With RPBE, we obtain for D022-TiGa3 [I4/mmm] (remark: not checked against measurements) a product ρλ of resistivity and mean free path (constant mean free path, along a) of 14.4 ×10⁻¹⁶ Ω m², a product ρλ of resistivity and mean free path (constant mean free path, along c) of 15.8 ×10⁻¹⁶ Ω m² and a product ρλ of resistivity and mean free path (constant mean free path, averaged over directions) of 14.8 ×10⁻¹⁶ Ω m².

Calculations on YPdGa [Pnma] (r2SCAN structure, axes b < a < c) with DFT (PBEsol) yield a product ρλ of resistivity and mean free path (constant mean free path, along a) of 12.6 ×10⁻¹⁶ Ω m², a product ρλ of resistivity and mean free path (constant mean free path, along b) of 13.4 ×10⁻¹⁶ Ω m², a product ρλ of resistivity and mean free path (constant mean free path, along c) of 23.6 ×10⁻¹⁶ Ω m² and a product ρλ of resistivity and mean free path (constant mean free path, from the conductivity's mean over directions) of 15.3 ×10⁻¹⁶ Ω m².

With TASK, we obtain for D022 niobium trialuminide (Strukturbericht D0_22) (remark: not checked against measurements) a product ρλ of resistivity and mean free path (constant mean free path, along a) of 89.1 ×10⁻¹⁶ Ω m², a product ρλ of resistivity and mean free path (constant mean free path, along c) of 69.2 ×10⁻¹⁶ Ω m² and a product ρλ of resistivity and mean free path (constant mean free path, averaged over directions) of 81.3 ×10⁻¹⁶ Ω m².

With LAK, we obtain for rhombohedral Ni9Ti2Zr [No. 166] (after r2SCAN structural relaxation) a product ρλ of resistivity and mean free path (constant mean free path, along a) of 75.8 ×10⁻¹⁶ Ω m², a product ρλ of resistivity and mean free path (constant mean free path, along c) of 34.3 ×10⁻¹⁶ Ω m² and a product ρλ of resistivity and mean free path (constant mean free path, from the conductivity's mean over directions) of 54.0 ×10⁻¹⁶ Ω m².

Calculations on NiAs-type rhodium monotelluride (after r2SCAN structural relaxation) with DFT (PBEsol) yield a product ρλ of resistivity and mean free path (constant mean free path, along a) of 11.6 ×10⁻¹⁶ Ω m², a product ρλ of resistivity and mean free path (constant mean free path, along c) of 7.74 ×10⁻¹⁶ Ω m² and a product ρλ of resistivity and mean free path (constant mean free path, from the conductivity's mean over directions) of 9.94 ×10⁻¹⁶ Ω m².

With hybrid DFT (HSE06), we obtain for Y5Si3C [P63/mcm] (r2SCAN structure) a product ρλ of resistivity and mean free path (constant mean free path, along a) of 68.5 ×10⁻¹⁶ Ω m², a product ρλ of resistivity and mean free path (constant mean free path, along c) of 15.5 ×10⁻¹⁶ Ω m² and a product ρλ of resistivity and mean free path (constant mean free path, from the conductivity's mean over directions) of 32.0 ×10⁻¹⁶ Ω m².

Calculations on hexagonal CuLuSn [No. 186] (after r2SCAN structural relaxation) with r2SCAN + spin-orbit coupling yield a product ρλ of resistivity and mean free path (constant mean free path, along a) of 46.8 ×10⁻¹⁶ Ω m², a product ρλ of resistivity and mean free path (constant mean free path, along c) of 110 ×10⁻¹⁶ Ω m² and a product ρλ of resistivity and mean free path (constant mean free path, from the conductivity's mean over directions) of 57.9 ×10⁻¹⁶ Ω m².

With LAK, we obtain for TiP-type hafnium phosphide [No. 194] (after r2SCAN structural relaxation) a product ρλ of resistivity and mean free path (constant mean free path, along a) of 21.5 ×10⁻¹⁶ Ω m², a product ρλ of resistivity and mean free path (constant mean free path, along c) of 39.1 ×10⁻¹⁶ Ω m² and a product ρλ of resistivity and mean free path (constant mean free path, from the conductivity's mean over directions) of 25.3 ×10⁻¹⁶ Ω m².

With DFT (PBEsol), we obtain for YNiIn2 [Cmcm] (r2SCAN structure, axes a < c < b) a product ρλ of resistivity and mean free path (constant mean free path, along a) of 14.4 ×10⁻¹⁶ Ω m², a product ρλ of resistivity and mean free path (constant mean free path, along b) of 21.7 ×10⁻¹⁶ Ω m², a product ρλ of resistivity and mean free path (constant mean free path, along c) of 24.4 ×10⁻¹⁶ Ω m² and a product ρλ of resistivity and mean free path (constant mean free path, from the conductivity's mean over directions) of 19.2 ×10⁻¹⁶ Ω m².

With DFT (r2SCAN), we obtain for orthorhombic NbRhSi [No. 62] (r2SCAN-optimized geometry with lattice parameters b < a < c) a product ρλ of resistivity and mean free path (constant mean free path, along a) of 57.4 ×10⁻¹⁶ Ω m², a product ρλ of resistivity and mean free path (constant mean free path, along b) of 41.7 ×10⁻¹⁶ Ω m², a product ρλ of resistivity and mean free path (constant mean free path, along c) of 54.8 ×10⁻¹⁶ Ω m² and a product ρλ of resistivity and mean free path (constant mean free path, from the conductivity's mean over directions) of 50.3 ×10⁻¹⁶ Ω m².

Calculations on simple cubic antimony (after r2SCAN structural relaxation) with DFT (r2SCAN) (remark: without dispersion, so weakly bound layers or chains may lie too far apart; the lattice has imaginary phonons at 295 K in one or more functionals) yield a product ρλ of resistivity and mean free path (constant mean free path) of 7.24 ×10⁻¹⁶ Ω m².

Calculations on cubic Cu4ScSn [No. 216] (after r2SCAN structural relaxation) with DFT (r2SCAN) (remark: the lattice has imaginary phonons at 295 K in one or more functionals) yield a product ρλ of resistivity and mean free path (constant mean free path) of 12.4 ×10⁻¹⁶ Ω m².

With LAK, we obtain for orthorhombic RhSiTi [No. 62] (r2SCAN-optimized geometry with lattice parameters b < a < c) a product ρλ of resistivity and mean free path (constant mean free path, along a) of 21.0 ×10⁻¹⁶ Ω m², a product ρλ of resistivity and mean free path (constant mean free path, along b) of 14.4 ×10⁻¹⁶ Ω m², a product ρλ of resistivity and mean free path (constant mean free path, along c) of 12.9 ×10⁻¹⁶ Ω m² and a product ρλ of resistivity and mean free path (constant mean free path, from the conductivity's mean over directions) of 15.5 ×10⁻¹⁶ Ω m².

Calculations on PuNi3-type Ir3Y (after r2SCAN structural relaxation) with hybrid DFT (HSE06) yield a product ρλ of resistivity and mean free path (constant mean free path, along a) of 16.2 ×10⁻¹⁶ Ω m², a product ρλ of resistivity and mean free path (constant mean free path, along c) of 14.0 ×10⁻¹⁶ Ω m² and a product ρλ of resistivity and mean free path (constant mean free path, from the conductivity's mean over directions) of 15.4 ×10⁻¹⁶ Ω m².

With DFT (r2SCAN), we obtain for LaRh [Cmcm] (r2SCAN structure, axes a < c < b) a product ρλ of resistivity and mean free path (constant mean free path, along a) of 28.6 ×10⁻¹⁶ Ω m², a product ρλ of resistivity and mean free path (constant mean free path, along b) of 40.3 ×10⁻¹⁶ Ω m², a product ρλ of resistivity and mean free path (constant mean free path, along c) of 22.0 ×10⁻¹⁶ Ω m² and a product ρλ of resistivity and mean free path (constant mean free path, from the conductivity's mean over directions) of 28.5 ×10⁻¹⁶ Ω m².

Calculations on Ca2Pt2Ge [C2/c] (r2SCAN structure, axes b < c < a) with LAK yield a product ρλ of resistivity and mean free path (constant mean free path, from the conductivity's mean over directions) of 19.6 ×10⁻¹⁶ Ω m².

Calculations on PdCd [P4/mmm] with DFT (r2SCAN) (remark: not checked against measurements) yield a product ρλ of resistivity and mean free path (constant mean free path, along a) of 14.6 ×10⁻¹⁶ Ω m², a product ρλ of resistivity and mean free path (constant mean free path, along c) of 8.53 ×10⁻¹⁶ Ω m² and a product ρλ of resistivity and mean free path (constant mean free path, averaged over directions) of 11.8 ×10⁻¹⁶ Ω m².

With LAK, we obtain for cubic CaPb3 [No. 221] (after r2SCAN structural relaxation) (remark: the lattice has imaginary phonons at 295 K in one or more functionals) a product ρλ of resistivity and mean free path (constant mean free path) of 24.3 ×10⁻¹⁶ Ω m².

Calculations on Mo3B2 [P4/mbm] (r2SCAN structure) with DFT (PBEsol) yield a product ρλ of resistivity and mean free path (constant mean free path, along a) of 8.12 ×10⁻¹⁶ Ω m², a product ρλ of resistivity and mean free path (constant mean free path, along c) of 11.0 ×10⁻¹⁶ Ω m² and a product ρλ of resistivity and mean free path (constant mean free path, from the conductivity's mean over directions) of 8.90 ×10⁻¹⁶ Ω m².

With DFT (r2SCAN), we obtain for Ni3Sn-type AlLa3 (after r2SCAN structural relaxation) a product ρλ of resistivity and mean free path (constant mean free path, along a) of 13.1 ×10⁻¹⁶ Ω m², a product ρλ of resistivity and mean free path (constant mean free path, along c) of 20.6 ×10⁻¹⁶ Ω m² and a product ρλ of resistivity and mean free path (constant mean free path, from the conductivity's mean over directions) of 14.9 ×10⁻¹⁶ Ω m².

Calculations on tetragonal ditantalum silicide [No. 140] (after r2SCAN structural relaxation) with r2SCAN + spin-orbit coupling yield a product ρλ of resistivity and mean free path (constant mean free path, along a) of 26.1 ×10⁻¹⁶ Ω m², a product ρλ of resistivity and mean free path (constant mean free path, along c) of 19.4 ×10⁻¹⁶ Ω m² and a product ρλ of resistivity and mean free path (constant mean free path, from the conductivity's mean over directions) of 23.4 ×10⁻¹⁶ Ω m².

Calculations on monoclinic C4RuSc3 [No. 12] (structure optimized with r2SCAN, axes chosen so that a > c > b) with hybrid DFT (HSE06) yield a product ρλ of resistivity and mean free path (constant mean free path, from the conductivity's mean over directions) of 31.8 ×10⁻¹⁶ Ω m².

With r2SCAN + spin-orbit coupling, we obtain for cubic AuLi2Tl [No. 216] (after r2SCAN structural relaxation) (remark: the lattice has imaginary phonons at 295 K in one or more functionals) a product ρλ of resistivity and mean free path (constant mean free path) of 10.9 ×10⁻¹⁶ Ω m².

With DFT (PBEsol), we obtain for Ca3Ir4Ge4 [I-43m] (r2SCAN structure) a product ρλ of resistivity and mean free path (constant mean free path) of 29.9 ×10⁻¹⁶ Ω m².

Calculations on tetragonal Ge2Ni2Sr [No. 139] (after r2SCAN structural relaxation) with DFT (r2SCAN) yield a product ρλ of resistivity and mean free path (constant mean free path, along a) of 9.17 ×10⁻¹⁶ Ω m², a product ρλ of resistivity and mean free path (constant mean free path, along c) of 15.0 ×10⁻¹⁶ Ω m² and a product ρλ of resistivity and mean free path (constant mean free path, from the conductivity's mean over directions) of 10.5 ×10⁻¹⁶ Ω m².

With LAK, we obtain for orthorhombic Ge8Ni5Sc9 [No. 71] (r²SCAN geometry, a < b < c setting) a product ρλ of resistivity and mean free path (constant mean free path, along a) of 14.2 ×10⁻¹⁶ Ω m², a product ρλ of resistivity and mean free path (constant mean free path, along b) of 37.7 ×10⁻¹⁶ Ω m², a product ρλ of resistivity and mean free path (constant mean free path, along c) of 59.4 ×10⁻¹⁶ Ω m² and a product ρλ of resistivity and mean free path (constant mean free path, from the conductivity's mean over directions) of 26.4 ×10⁻¹⁶ Ω m².

Calculations on D011 Al3Ni with LAK (remark: not checked against measurements) yield a product ρλ of resistivity and mean free path (constant mean free path, along a) of 18.4 ×10⁻¹⁶ Ω m², a product ρλ of resistivity and mean free path (constant mean free path, along b) of 12.7 ×10⁻¹⁶ Ω m², a product ρλ of resistivity and mean free path (constant mean free path, along c) of 16.3 ×10⁻¹⁶ Ω m² and a product ρλ of resistivity and mean free path (constant mean free path, averaged over directions) of 15.4 ×10⁻¹⁶ Ω m².

With LAK, we obtain for tetragonal Nb3Si2 [No. 127] (after r2SCAN structural relaxation) a product ρλ of resistivity and mean free path (constant mean free path, along a) of 11.3 ×10⁻¹⁶ Ω m², a product ρλ of resistivity and mean free path (constant mean free path, along c) of 19.2 ×10⁻¹⁶ Ω m² and a product ρλ of resistivity and mean free path (constant mean free path, from the conductivity's mean over directions) of 13.1 ×10⁻¹⁶ Ω m².

With DFT (r2SCAN), we obtain for Cu3Au-type PbPd3 (after r2SCAN structural relaxation) a product ρλ of resistivity and mean free path (constant mean free path) of 62.1 ×10⁻¹⁶ Ω m².

Calculations on tetragonal PdTl2 [No. 140] (after r2SCAN structural relaxation) with DFT (r2SCAN) yield a product ρλ of resistivity and mean free path (constant mean free path, along a) of 14.0 ×10⁻¹⁶ Ω m², a product ρλ of resistivity and mean free path (constant mean free path, along c) of 18.0 ×10⁻¹⁶ Ω m² and a product ρλ of resistivity and mean free path (constant mean free path, from the conductivity's mean over directions) of 15.1 ×10⁻¹⁶ Ω m².

Calculations on orthorhombic GeRh2 [No. 62] (r2SCAN-optimized geometry with lattice parameters b < a < c) with DFT (r2SCAN) yield a product ρλ of resistivity and mean free path (constant mean free path, along a) of 15.6 ×10⁻¹⁶ Ω m², a product ρλ of resistivity and mean free path (constant mean free path, along b) of 15.8 ×10⁻¹⁶ Ω m², a product ρλ of resistivity and mean free path (constant mean free path, along c) of 12.7 ×10⁻¹⁶ Ω m² and a product ρλ of resistivity and mean free path (constant mean free path, from the conductivity's mean over directions) of 14.5 ×10⁻¹⁶ Ω m².

Calculations on hcp Pb [P63/mmc] with DFT (PBEsol) (remark: not checked against measurements; the phonons aren't converged; the lattice has imaginary phonons at 295 K in one or more functionals) yield a product ρλ of resistivity and mean free path (constant mean free path, along a) of 8.71 ×10⁻¹⁶ Ω m², a product ρλ of resistivity and mean free path (constant mean free path, along c) of 7.62 ×10⁻¹⁶ Ω m² and a product ρλ of resistivity and mean free path (constant mean free path, averaged over directions) of 8.31 ×10⁻¹⁶ Ω m².